| formula | symmetry | method | electron occupation of the 5p subshell per tin atom | electron occupation of the 3p subshell per sulfur atom | normalized first moment of the occupied S 3p projected density of states about the VBM [eV] | electron occupation of the 3p subshell per chlorine atom | normalized first moment of the occupied Cl 3p projected density of states about the VBM [eV] |
|---|---|---|---|---|---|---|---|
| CsBa₂SnS₄Cl | I4/mcm | r2SCAN+rVV10 | 2.0 | 5.1 | -1.26 | 5.8 | -2.40 |